Computed values

1. Sr2Sc2O5 (C2/m), neutral O vacancy (3-fold site), 36-atom cell, from the pure elements: HSE06 hybrid DFT defect formation enthalpy ΔH$_f$ 6.56 eV
2. Ba-Au-Zn-Ga compound BaAuZn$_2$Ga (I4mm, tetragonal), neutral gallium self-interstitial ($\mathrm{Ga_{i}}$), 25-atom cell, from the pure elements: r2SCAN meta-GGA defect formation enthalpy ΔH$_f$ 1.00 eV